## ScGaS3 (P3m1, trigonal)
PET-OMat-S+D3(BJ) (machine-learned potential) results
volume: 20.9 Å³/atom

## CsCl-type CoSi (110) surface (Pm-3m, cubic), t_film = 7.8 Å
GGA-PBE results
calculated VBM–CBM gap: 0.00 eV